DFT results

TM gives C substituting for N (site 1 of 3) in In2NP (P3m1) (1 in 9) (remark: doubtful: it includes the strain energy of another functional's geometry) a substitution energy E_sub of 2.05 eV.
MACE-MPA-0 (machine-learned potential) predicts that the point defect Sn_Ge (site 1 of 2) in orthorhombic UCo2Ge2 (Cmmm) (1 of 12 replaced) has a substitution energy E_sub of 1.07 eV.
LDA predicts that In substituting for Mg in MgTi3C (Pm-3m) (1 in 8) (remark: doubtful: it includes the strain energy of another functional's geometry) has a substitution energy E_sub of -1.60 eV.
HSE06 predicts that the point defect N_O (next to 4 Mg and 2 Ni) in orthorhombic MgNiO2 (Pmmm) (1 of 24 replaced) (remark: doubtful: it includes the strain energy of another functional's geometry) has a substitution energy E_sub of 5.54 eV.
r2SCAN predicts that the point defect Sn_In (site 2 of 6) in trigonal In6NP4As (P3m1) (1 of 18 replaced) (remark: doubtful) has a substitution energy E_sub of 0.91 eV.
PBEsol predicts that the point defect Br_O (2-fold site) in monoclinic MgV2O6 (magnesium metavanadate) (C2/m) (1 of 36 replaced) (remark: doubtful: this method may have relaxed the cell to another structure than the given one) has a substitution energy E_sub of 2.52 eV.
mBEEF gives the point defect Ga_Co in orthorhombic Ca2CoC2N2 (Ibam) (1 of 4 replaced) (remark: doubtful: it includes the strain energy of another functional's geometry) a substitution energy E_sub of 2.48 eV.
HSE06+D3(BJ) gives the point defect S_Te in tetragonal V3Te2 (I4/mmm) (1 of 10 replaced) (remark: doubtful: it includes the strain energy of another functional's geometry) a substitution energy E_sub of -1.18 eV.
HSE06 gives the point defect Zr_Hf in tetragonal Hf2NbPd9 (P4/mmm) (1 of 4 replaced) a substitution energy E_sub of 0.20 eV.
PET-MAD-S 1.6 (machine-learned potential) predicts that the point defect Ti_Ir in rutile iridium oxide (1 of 8 replaced) has a substitution energy E_sub of -6.40 eV.
HSE06 gives the point defect Pd_Ga in Mo2GaC MAX phase (P63/mmc) (1 of 8 replaced) a substitution energy E_sub of 0.23 eV.
HSE06 gives the point defect Ni_Pd in monoclinic Sc3Pd2Zn7 (C2/m) (1 of 6 replaced) a substitution energy E_sub of 1.09 eV.
r2SCAN predicts that the point defect Cl_N (6-fold site) in rhombohedral Ca3Ta3WN8 (R-3m) (1 of 16 replaced) has a substitution energy E_sub of 3.45 eV.
HSE06 predicts that the point defect Ag_Cd (site 2 of 3) in trigonal MgCdS2 (P3m1) (1 of 9 replaced) (remark: doubtful: it includes the strain energy of another functional's geometry) has a substitution energy E_sub of 2.54 eV.
r2SCAN+rVV10 gives the point defect Sb_Pb (site 1 of 4) in monoclinic Pb4S3Te (Pm) (1 of 16 replaced) a substitution energy E_sub of 1.42 eV.
SCAN+rVV10 gives Ru substituting for Ir in Ir2NiGa (Fm-3m) (1 in 16) (remark: doubtful: it includes the strain energy of another functional's geometry) a substitution energy E_sub of -0.31 eV.
PBEsol gives the point defect Br_I (5-fold site) in orthorhombic CsCaI3 (cesium calcium iodide) (Cmcm) (1 of 18 replaced) a substitution energy E_sub of -0.45 eV.
LDA gives the point defect Si_Ge in orthorhombic Ag2GeSSe2 (Cmc21) (1 of 6 replaced) (remark: doubtful: it includes the strain energy of another functional's geometry) a substitution energy E_sub of -0.72 eV.
PET-OMat-S (machine-learned potential) predicts that the point defect Ni_Ta in 1T-tantalum disulfide (P-3m1) (1 of 9 replaced) (remark: doubtful: it includes the strain energy of another functional's geometry) has a substitution energy E_sub of 2.60 eV.
SevenNet-0 (machine-learned potential) gives In substituting for Ge in Ba2GeP2 (P21/c) (1 in 8) a substitution energy E_sub of 0.33 eV.
PBEsol predicts that the point defect F_N (site 1 of 2) in hexagonal Zr3CN2 (P-6m2) (1 of 12 replaced) has a substitution energy E_sub of -0.26 eV.
r2SCAN+SOC predicts that the point defect F_N (next to 3 Mo and 2 Zr) in hexagonal ZrMoN2 (P-6m2) (1 of 16 replaced) has a substitution energy E_sub of -2.68 eV.
r2SCAN gives the point defect As_Se (next to 4 Zn) in orthorhombic MgZn2SSe2 (Imm2) (1 of 10 replaced) a substitution energy E_sub of 2.38 eV.
PBEsol gives the point defect O_F in tetragonal K3H2F (I4/mmm) (1 of 9 replaced) a substitution energy E_sub of 4.14 eV.
PBEsol gives the point defect Hf_Y in hexagonal YRh3Cu2 (P6/mmm) (1 of 6 replaced) (remark: doubtful: the cell's symmetry or starting geometry may have kept it from a lower structure) a substitution energy E_sub of 1.33 eV.
MACE-MPA-0 (machine-learned potential) predicts that the point defect P_C (next to 3 Mo and 1 Si) in hexagonal MoSi2C3 (P63mc) (1 of 24 replaced) has a substitution energy E_sub of 0.02 eV.
r2SCAN+rVV10 gives the point defect Sc_Zn in sphalerite zinc telluride (1 of 16 replaced) a substitution energy E_sub of -0.16 eV.
MACE-MPA-0 (machine-learned potential) gives Au substituting for Cu (next to 3 Ca and 6 Mg) in CaMgCu (P31m) (1 in 18) a substitution energy E_sub of -1.47 eV.
HSE06+D3(BJ) predicts that the point defect Sb_Te (next to 1 Hg and 3 Zn) in monoclinic HgZnSTe (P2) (1 of 6 replaced) (remark: doubtful: it includes the strain energy of another functional's geometry) has a substitution energy E_sub of 1.72 eV.
HSE06 gives the point defect Ta_Ti (site 1 of 4) in orthorhombic Ti5Mo3 (Pmm2) (1 of 20 replaced) a substitution energy E_sub of -0.14 eV.
r2SCAN predicts that In substituting for Zn (site 2 of 3) in Cd3Zn3Se2Te4 (P3m1) (1 in 9) (remark: doubtful: the k-mesh, or the interpolation on it, may be too coarse) has a substitution energy E_sub of 0.99 eV.
HSE06 gives the point defect Mg_Hf (13-fold site) in tetragonal Hf3Te2 (I4/mmm) (1 of 15 replaced) (remark: doubtful: it includes the strain energy of another functional's geometry) a substitution energy E_sub of 0.91 eV.